Calculated properties

Sr3Pt4Zn4 (#121), neutral C_i defect, 33-atom cell, from the pure elements; BEEF-vdW (remark: doubtful: it includes the strain energy of another functional's geometry); energy of formation: 2.39 eV